Simulation summary

According to r2SCAN, cubic PtSTe in F-43m has a VRH Poisson's ratio of 0.287, a longitudinal sound velocity v_l (polycrystalline) of 3.288 km/s, an isotropic aggregate V_S of 1.797 km/s and a Debye temperature Θ_D from the average sound velocity of 203.6 K.
According to PBE+D3(BJ), trigonal CH in P-3m1 has an a-axis lattice constant of 2.531 Å, a c-axis lattice parameter of 4.560 Å, a theoretical density of 1.708 g/cc, an average nearest-neighbour interatomic distance of 1.109 Å, a shortest C–neighbor distance in the first coordination shell of 1.109 Å and a longest C bond length in the first coordination shell of 1.109 Å.
According to PBE, Li in Im-3m has a bulk modulus B of 14 GPa. In the lab, it shows a bulk modulus of 12 GPa (bcc).
According to GLLB-SC, WTeMo2O12 in P4 (remark: doubtful) has an electron band mass of 0.37 m_e.
At the MS2 level, trigonal PdNi₇Si₄ in P-3m1 (at 5 GPa) shows a volume per atom of 10.7 Å^3/atom.
According to PBE, trigonal PbSi₅C₆ in P3m1 (under biaxial strain of -3.6% in the (0001) plane, other dimensions fixed) has an average nearest-neighbour interatomic distance of 1.888 Å, a shortest Pb–neighbor distance in the first coordination shell of 2.117 Å and a longest Pb bond length in the first coordination shell of 2.275 Å.
According to rigid-ion Morse (force field), rhombohedral MgZn₅O₆ in R3 (remark: without LO-TO splitting) has a highest phonon wavenumber at q = 0 (without LO–TO splitting) of 652 cm^-1.
According to LDA+SOC, monoclinic GaInSb₂ in C2/m has a DOS within ~0.2 eV of E_F of 0.423 states/eV per atom and a Fermi-surface average of v_F of 9.235 10⁵ m/s.